Computed values

| Crystal | Space group | Theory | Spin splitting of the valence band [meV] | Conduction-band spin splitting [meV] |
|---|---|---|---|---|
| C25H30Cl2FeN6O8 | P1 | r2SCAN+SOC | 3 | 0.00 |